First-principles data

*SiH$_{2}$CH$_{3}$ → *SiHCH$_{3}$ + *H on t-MoSi$_{2}$(112) (tetragonal phase, Si-terminated) by rev-vdW-DF2 (remark: the saddle has no imaginary mode on a rigid slab) => d(Si–H) at the transition state for the bond being cleaved 1.82 Å, total net Bader charge of the adsorbed species in the TS geometry -0.34 e, ΔZPE‡ (forward) -0.02 eV
SiH$_{2}$OC(CH$_{3}$)(CHC(CH$_{3}$)(O))* → SiHOC(CH$_{3}$)(CHC(CH$_{3}$)(O))* + H* on Co/Si-terminated CoSi(100) by rev-vdW-DF2 => d(Si–H) at the transition state for the bond being cleaved 2.54 Å, modulus of the imaginary harmonic frequency of the transition structure on a rigid slab 265 1/cm, total net Bader charge of the adsorbed species in the TS geometry -0.59 e, ΔZPE‡ (forward) -0.09 eV